| crystal | symmetry | system | method | remark | result | measured |
|---|---|---|---|---|---|---|
| Ru3Co3Pt2Ni2 | P4mm, No. 99 | - | DFT-PBEsol | - | mean atomic volume 12.2 Å³ per atom | - |
| ordered La2Ru2Al0.5Ga0.5 | C2, No. 5 | (100) plane strained biaxially by -1.2% | DFT-HSE06 | - | near-Fermi-level density of states (DOS, window half-width ≈ 0.2 eV) 0.333 states/eV per atom; strain energy Es 2.093 meV/atom; average in-plane stress (tensile positive) -1.159 GPa | - |
| Ru2NiAl3 | P4/mmm | - | optPBE-vdW | - | R at 589 nm 45.04 %; refractive index at 589 nm 2.487; absorption index k at 589 nm 2.438; refractive index at 193 nm 2.385; absorption index k at 193 nm 2.020 | - |
| MnPt2Ga | Fm-3m | - | DFT-r2SCAN | - | calculated density 14.43 g/cm3; avg. NN distance rNN 2.680 Å; cell length a 6.189 Å; average of the 8 shortest interatomic distances from the Pt site 2.680 Å | a = 6.16 Å (L21, 298 K) |
| BaFeSeO6 | C2, No. 5 | ↑↑↓↓ spin order | DFT-PBEsol | - | net magnetization 0.00 μB per atom | - |
| Y2NiZn | P4/mmm | - | SevenNet-l3i5 (machine-learned potential) | - | lowest ω_opt(Γ) (< 0 if imaginary) 70.59 1/cm | - |
| Sn4AlC2Se | P-6m2, No. 187 | - | PET-MAD-S 1.6 (machine-learned potential) | - | lowest ω_opt(Γ) (< 0 if imaginary) 13.34 1/cm | - |
| InGa4NAs4 | R3m, No. 160 | - | DFT-PBEsol | - | formation energy -0.21 eV atom⁻¹ | - |
| Nb7Co | Pm-3, No. 200 | - | DFT-r2SCAN | - | near-Fermi-level density of states (DOS, window half-width ≈ 0.2 eV) 1.105 states/eV per atom | - |
| TaMoSi2C4 | P3m1, No. 156 | ordered P3m1 structure with 30% unlike-atom pairs | DFT-PBEsol | - | near-Fermi-level density of states (DOS, window half-width ≈ 0.4 eV) 0.425 states/eV per atom; energy per atom referenced to the P3m1-ordered phase with 20% unlike pairs 63.05 meV/atom | - |
| As2SSe2 | R-3m | +1.2% uniaxial strain along [11-20] | r²SCAN+D3(BJ) | - | computed band gap Eg 0.57 eV | unstrained As2SSe2 (amorphous): optical gap = 1.94 eV |
| V2Ta5 | I4/mmm, No. 139 | using the Zr2Ta5 cell parameters | DFT-r2SCAN | - | computed band gap Eg 0.00 eV | - |
| NiAu | R-3m | - | DFT-PBEsol | - | calculated density 15.22 g/cm3; avg. NN distance rNN 2.644 Å; cell length a 2.763 Å; c 12.65 Å; average of the 12 shortest interatomic distances from the Ni site 2.704 Å | - |
| CaIn2Te4 | I422, No. 97 | (001) plane strained biaxially by -1.5% | DFT-HSE06 | - | electron effective mass 0.23 m₀ | - |
| LiIrSn2O6 | R3, No. 146 | - | HISS | - | computed band gap Eg 2.92 eV | - |
| CsSbN2 | Fd-3m, No. 227 | - | vdW-DF-C09 | - | formation energy 0.26 eV atom⁻¹ | - |
| 2H-silicon | - | shear strain of +2.25% between the [0001] and [1-100] directions | DFT (LDA) | doubtful: the gap is so narrow that the bands may be inverted | reciprocal of the direction-averaged inverse hole effective mass 0.267 m₀ | unstrained Si (Fd-3m): hole mass = 0.49 m_e (300 K) |
| Cs3RhF6 | C2/m, No. 12 | -1% strain applied along the [010] axis | DFT-HSE06 | - | computed band gap Eg 4.66 eV | - |
| Pt4S | P-421c, No. 114 | external pressure of 2.5 GPa | rMS-RPBEl | - | computed band gap Eg 0.00 eV | - |
| W3GaC2 | P63/mmc, No. 194 | external pressure of 12 GPa | DFT-PBEsol | - | computed band gap Eg 0.00 eV | - |
| RbNiO6I | P312 | at 1.5 GPa | revTPSS | - | computed Eg (direct) 1.454 eV | - |
| Pd8In | I4/mmm, No. 139 | - | DFT (LDA) | - | computed band gap Eg 0.00 eV | - |
| ZnN6 | C2 | at 6 GPa | DFT-r2SCAN | - | strong-absorption onset (α = 10 μm⁻¹) 3.751 eV; R at 589 nm 14.86 %; refractive index at 589 nm 2.255; absorption index k at 589 nm 0.000; refractive index at 193 nm 1.675; absorption index k at 193 nm 2.515 | - |
| K3TeO3F3 | R3, No. 146 | (0001) plane strained biaxially by +3% | WC | - | computed Eg (direct) 2.887 eV | - |
| TaMoO5 | P4/nmm, No. 129 | - | DFT-HSE06 | doubtful: a missing or small moment may come from starting with too little spin, or none | computed band gap Eg 0.00 eV | - |
| CoNi2Al8 | P-1, No. 2 | - | DFT-r2SCAN | - | Debye temperature from elastic constants 517.4 K | - |
| ordered AlAs0.2Sb0.8 | I-4, No. 82 | - | GW (G0W0 from r²SCAN) | - | computed Eg (direct) 2.389 eV | - |
| VCrPt2 | P4/mmm | - | rev-vdW-DF2 | doubtful: the run may have ended in a false, metastable or unconverged electronic or spin state | near-Fermi-level density of states (DOS, window half-width ≈ 0.4 eV) 0.993 states/eV per atom; degree of spin polarisation around EF 14.19 %; largest on-site spin moment 0.793 μ_B | - |
| MgCd2Zn2O5 | I-4m2 | +1.6% biaxial strain in the (001) plane | DFT-PBEsol | - | strong-absorption onset (α = 10 μm⁻¹) 2.159 eV; R at 589 nm 14.36 %; refractive index at 589 nm 2.092; absorption index k at 589 nm 0.460; refractive index at 193 nm 1.987; absorption index k at 193 nm 0.641 | - |
| C2H4S2 | Pna21, No. 33 | external pressure of 4.5 GPa | HISS | - | computed Eg (direct) 3.522 eV | - |
| Zn2SbTi3O8 | R-3m | - | PET-OMat-S (machine-learned potential) | - | lowest ω_opt(Γ) (< 0 if imaginary) -63.86 1/cm | - |
| Ti6Y2N | P-3m1, No. 164 | external pressure of 1.5 GPa | DFT-r2SCAN | - | mean atomic volume 18.6 Å³ per atom | - |